First-principles data

According to r2SCAN+rVV10, the reaction Hf(NMe2)4 → HfC8H24N4(H)* (in which the surface's O-H bond parts, with what it took from the surface in brackets; Hf(NMe2)4 = tetrakis(dimethylamido)hafnium) at a full inhibitor layer of butyl(dimethylamino)dimethylsilane (bound by SiMe2(nBu)(NMe2) + H* → SiC6H15* + C2H7N; 2.5 per nm²) on OH-terminated amorphous HfO$_2$ (6.7 OH nm⁻²) (1.19 nm² surface unit cell) (remark: not checked against measurements; a product has no bond to the surface, and might desorb; one patch of a glass that a learned potential made) has a ΔE$_{rxn}$ (separated reactants → adsorbed products) of -0.07 eV. According to transition-state theory on optB88-vdW//r2SCAN+rVV10, the reaction [C3H3N2]* + Ru(EtCp)2 → EtCp* + [C3H3N2]Ru(EtCp)* (Ru(EtCp)2 = bis(ethylcyclopentadienyl)ruthenium) at a full inhibitor layer of imidazole (bound by imidazole → C3H3N2* + ½ H2; 3.9 per nm²) on bare TiN(100) (1.78 nm² cell, gas at 10 Pa) (remark: not checked against measurements; from a constrained structure, not a true saddle; other bonds change too; with estimated vibrations) has an Arrhenius activation energy of the surface reaction starting from the adsorbed state at 250 °C of 1.53 eV, a decadic logarithm of the rate coefficient in s⁻¹ for reaction out of the adsorbed state at 250 °C of -1.3, a log10 of the backward rate constant (s⁻¹) at 250 °C of 0.7 and a log10(forward TOF / s⁻¹) at 250 °C, without the back reaction of -5.5.